Calculated properties

compound & symmetry & system & method & remark & result \\
\hline
CuRh & P4/mmm & - & DFT (PBE) & - & mixing enthalpy (reference states: Rh and Cu, both in space group Fm$\bar{3}$m) 149.2 meV per atom; direction-averaged Drude plasma frequency 6.789 eV; in-plane Drude plasma frequency 7.232 eV; Drude plasma frequency for light polarized along c 5.802 eV; directionally averaged resistivity–mean free path product 4.440 10⁻¹⁶ Ω m²; ρλ perpendicular to the c-axis 4.025 10⁻¹⁶ Ω m² \\
beta-silicon nitride & - & S-for-N substitution (site 2 of 2), site fraction 1/16 & DFT-LDA & doubtful: it includes the strain energy of another functional's geometry & substitution energy 6.00 eV \\
AsSbSe$_2$Te & #160 & nanosheet, 3 monolayers & r2SCAN+D3(BJ) & doubtful & ionisation energy 5.35 eV \\
Sr-Mg-Bi compound SrMg$_2$Bi$_2$ & #164 & (11$\bar{2}$0) slab, 9.7 Å slab & DFT (PBE) & - & average nearest-neighbour interatomic distance 3.014 Å; z$_{max}$ − z$_{min}$ of the slab's atomic positions 7.670 Å; minimum interatomic distance 2.906 Å \\
trigonal tellurium & - & (0001) slab, 11.9 Å slab & PBEsol+D3 & doubtful: it includes the strain energy of another functional's geometry & surface formation energy 0.58 J/m^2 \\
Ge$_5$Si$_3$ & #160 & neutral Ge self-interstitial, 32-site supercell, μ_Si at the Si-rich limit & PET-OMat-S (machine-learned potential) & - & energy of formation 3.40 eV \\
Hf$_2$TiCN$_2$ & #44 & (010) slab, 9.0 Å slab & r2SCAN meta-GGA & - & workfunction 2.68 eV \\
Ag$_2$InGaS$_4$ (silver indium gallium sulfide) & #82 & neutral Ag vacancy defect (site 2 of 2), calculated in a cell of 32 atoms & revPBE & - & theoretical largest gap near E$_F$ 0.946 eV; theoretical occupied-unoccupied gap 0.000 eV \\
V3As2Se3 & P31m & - & AM05 & - & electronic DOS in a window of about ±0.4 eV centered on the Fermi energy 0.790 states/eV per atom; near-E$_F$ spin polarization 37.31 %; largest local magnetic moment (spin contribution) 1.128 μ_B \\
CoPt$_2$NiSi$_2$ (cobalt platinum nickel silicide) & #160 & - & DFT (PBE) & - & electronic DOS in a window of about ±0.2 eV centered on the Fermi energy 0.350 states/eV per atom \\
InAlSb$_2$ (indium aluminum antimonide) & #156 & (11$\bar{2}$0) slab, 8.9 Å slab & DFT (PBEsol) & - & electron affinity 3.94 eV \\
In$_2$GaP$_3$ (indium gallium phosphide) & #119 & (100) slab, 6.1 Å slab & r2SCAN meta-GGA & doubtful: it includes the strain energy of another functional's geometry & surface formation energy 0.81 J/m^2 \\
HfTa$_2$NbC$_4$ (hafnium tantalum niobium carbide) & #65 & neutral Ta on the Nb site, calculated in a cell of 32 atoms & revPBE & - & electronic DOS in a window of about ±0.4 eV centered on the Fermi energy 0.297 states/eV per atom \\
LaAuSb$_2$ (lanthanum gold antimonide) & #129 & Y-for-La substitution, with 12.5% yttrium & RPBE & - & electronic DOS in a window of about ±0.4 eV centered on the Fermi energy 0.294 states/eV per atom \\
Sn$_2$Si$_2$SO$_7$ & #8 & - & MACE-MPA-0 (machine-learned potential) & - & volume 13.4 Å^3/atom \\
Nb2Mo3 & C2/m & - & r2SCAN+rVV10 & - & theoretical electronic band gap 0.00 eV \\
platinum & #225 & substitutional Ni, with 12.5% nickel & r2SCAN meta-GGA & - & lattice parameter a 3.904 Å; mean distance between the dopant and its 12 nearest neighbours 2.761 Å; volume change per atom -2.984 % \\
InScO$_3$ (indium scandium oxide) & #161 & - & DFT (PBEsol) & - & hole conductivity effective mass (directional harmonic mean) 1.847 m₀; G$_{Hill}$ 70.69 GPa; modulus of elasticity (Hill average) 187.0 GPa; second-order elastic constant C$_{11}$ 294.8 GPa; second-order elastic constant C$_{12}$ 154.0 GPa \\
TiGaO$_3$ (titanium gallium oxide) & #161 & - & DFT (PBE) & doubtful: it includes the strain energy of another functional's geometry & formation enthalpy -2.22 eV per atom \\
CuOsO$_3$ (copper osmium oxide) & #167 & - & SevenNet-0 (machine-learned potential) & - & K$_0$ 205 GPa \\
B$_3$P$_2$N & #36 & - & DFT (PBE) & - & average distance from P to its 4 nearest neighbors 1.970 Å \\
cobalt monoboride & #62 & (001) slab, 3.9 Å slab & DFT (PBE) & - & surface formation energy 3.01 J/m^2 \\
SnGe$_3$Se$_4$ & #221 & - & rev-vdW-DF2 & - & theoretical density 5.720 g/cm^3; average nearest-neighbour interatomic distance 2.872 Å; lattice parameter a 5.743 Å; average distance from Sn to its 6 nearest neighbors 2.872 Å; average distance from Ge to its 6 nearest neighbors 2.872 Å \\
InAlSbBi & #160 & (11$\bar{2}$0) slab, 6.9 Å slab & PBE+D3(BJ) & - & electron affinity 4.24 eV \\
Sn$_2$SiGeO$_8$ & #71 & - & SevenNet-l3i5 (machine-learned potential) & - & G$_{Hill}$ 110.7 GPa; modulus of elasticity (Hill average) 281.8 GPa; frequency of the highest optical mode at Γ in the computed cell 775.0 1/cm; E$_{mix}$ (ref. SnGeO$_4$ and SnSiO$_4$, both Cmmm) 5.243 meV per atom \\
AgBiO$_2$ (silver bismuth oxide) & #26 & (110) slab, 10.6 Å slab & DFT (PBEsol) & - & ionisation energy 4.34 eV \\
BaGa2Au3 & P-3m1 & - & DFT-LDA & - & formation enthalpy -0.50 eV per atom \\
FeCoSi$_4$ (iron cobalt silicide) & #166 & - & DFT (PBE) & - & lattice parameter a 3.799 Å; c-axis length 18.60 Å; theoretical density 4.865 g/cm^3; average nearest-neighbour interatomic distance 2.326 Å; minimum interatomic distance 2.325 Å \\
baddeleyite-type titanium dioxide & - & (010) slab, 9.7 Å slab & DFT (PBEsol) & - & average nearest-neighbour interatomic distance 1.878 Å; z$_{max}$ − z$_{min}$ of the slab's atomic positions 8.667 Å; minimum interatomic distance 1.768 Å \\
Fe$_3$CoB$_2$ (iron cobalt boride) & #42 & (110) slab, 7.0 Å slab & DFT-LDA & - & average nearest-neighbour interatomic distance 2.013 Å; z$_{max}$ − z$_{min}$ of the slab's atomic positions 6.264 Å; minimum interatomic distance 1.913 Å \\
Li$_3$AgCl$_4$ (lithium silver chloride) & #221 & - & DFT (PBEsol) & - & volume 18.0 Å^3/atom \\
CuZn$_2$As$_2$O$_8$ & #2 & (001) slab, 6.3 Å slab & DFT (PBEsol) & - & magnetic moment 0.08 μ_B/atom \\